{"formula": "MoW2O7", "sg": "P-1", "xc": "r²SCAN+U+rVV10", "computed least direct gap [eV]": 0.64}